Calculated properties

Ba2SiO4 [Fddd]
functional: r2SCANh
calculated smallest direct gap: 5.619 eV

tetragonal As1 Ca1 Na1 O4 [I-4, #82]
functional: GGA-PBEsol
static dielectric constant: 5.2

CaClI [C2/m], at 2 GPa
functional: HSE06+D3
lowest optical phonon at the zone centre (negative if imaginary): 42.05 cm⁻¹

tetragonal B2 Co1 La2 Ni1 Rh4 [I4/mmm, #139]
functional: SevenNet-l3i5 (machine-learned potential)
remark: without LO-TO splitting
highest zone-center phonon: 564 cm-1

rhombohedral Ge3 Se1 Sn2 Te4 [R3m, #160]
functional: r2SCAN+rVV10
lattice constant a: 4.233 Å
lattice constant c: 54.47 Å
density: 6.156 g/cm³
mean distance to the nearest neighbour: 2.867 Å
shortest distance from Sn to its first shell of neighbours: 2.833 Å
longest distance from Sn to its first shell of neighbours: 3.267 Å

rhombohedral B2 Hf1 O6 Sr1 [R-3c, #167]
functional: GGA-PBEsol
lowest optical phonon at the zone centre (negative if imaginary): 48.07 cm⁻¹
mean electronic relative permittivity: 3.364
long-wavelength refractive index (mean over directions): 1.834
birefringence (extraordinary less ordinary index): -0.144

rhombohedral Ag2 Cs1 F6 Rh1 [R-3, #148]
functional: PET-MAD-S 1.6+D3(BJ) (machine-learned potential)
volume: 17.4 Å³/atom

MgRuO4 [Pnc2], -0.8% biaxial strain in the (001) plane
functional: GGA-PBEsol
density of states within about 0.4 eV of the Fermi level: 0.617 states/eV per atom
energy relative to the unstrained cell: 0.933 meV/atom
mean in-plane stress, positive in tension: -1.843 GPa

rhombohedral Ni3 Pb1 Sn2 [R32, #155]
functional: r²SCAN
lowest optical phonon at the zone centre (negative if imaginary): 75.82 cm⁻¹

orthorhombic Al1 N3 Y2 [Immm, #71], +1.6% biaxial strain in the (010) plane
functional: DFT-LDA
volume: 12.6 Å³/atom

tetragonal Ag1 Rh2 Y3 [P4/mmm, #123], +0.75% biaxial strain in the (001) plane
functional: PET-OMAD-S (machine-learned potential)
energy relative to the unstrained cell: 0.938 meV/atom
mean in-plane stress, positive in tension: 0.973 GPa

orthorhombic As1 Ge1 Mg1 P1 [I2_12_12_1, #24]
functional: MACE-MPA-0 (machine-learned potential)
transverse speed of sound in a polycrystal: 2.480 km/s
elastic Debye temperature: 288.5 K

cubic C4 Hf1 Nb3 [Pm-3m, #221]
functional: RPA@r2SCAN
formation energy: -0.75 eV/atom

tetragonal Ba1 Pd1 Sn3 [I4mm, #107]
functional: r²SCAN
resistivity at 300 K: 20.0 μΩ cm

AcAg2BSe3S [P1]
functional: PET-OMat-S (machine-learned potential)
lowest optical phonon at the zone centre (negative if imaginary): 37.76 cm⁻¹

tetragonal Li1 Ta1 Ti2 [P4/mmm, #123]
functional: PET-OMat-S (machine-learned potential)
remark: without LO-TO splitting
highest zone-center phonon: 357 cm-1